{"formula": "Mo(C2H4)Cp2Cl adsorbed on Mo(110)", "xc": "rev-vdW-DF2", "remark": "some starts fell apart, so it may be short-lived", "Mo–H bond length in the adsorbate [Å]": 2.17, "Mo–Cl bond length in the adsorbate [Å]": 2.68}